First-principles data

Calculations on a missing Ge atom in α-quartz germanium oxide (space group P3121) (net spin 0 μB at charge 0 and 1 μB at charge -1, in a metastable form at charge 0) with HISS (remark: it has rearranged away from the named sites; one charge is never the lowest (negative U); this method missed its lab check) yield a (0/-) charge transition level above the VBM of 3.94 eV and a (0/-) charge transition level below the CBM of 2.97 eV.